Calculated properties

Mg solute at the Σ5(310)[001] STGB in bcc Mo, solute concentration at the boundary of 1 atom/0.78 nm²
functional: PBEsol
remark: only its sign in r2SCAN was checked against measurements
Rice-Wang change in cleavage work per impurity atom (negative when embrittling), impurity at its minimum-energy site on either cleaved surface: -2.00 eV

O solute at the Σ5(210)[001] STGB in fcc Cu, solute concentration at the boundary of 1 atom/0.86 nm²
functional: RPBE
remark: only its sign in r2SCAN was checked against measurements
Rice-Wang change in cleavage work per impurity atom (negative when embrittling), impurity left in place on cleavage: -0.96 eV